Within r²SCAN+rVV10, La₃TiBi₅ in P6₃/mcm is found to have a real part of the relative permittivity at 633 nm of 4.4 and an ε″(633 nm) of 19.
Within DFT (r2SCAN), CaRhPtGe2 in I-4m2 is found to have a real part of the relative permittivity at 633 nm of -3.3 and an ε″(633 nm) of 16.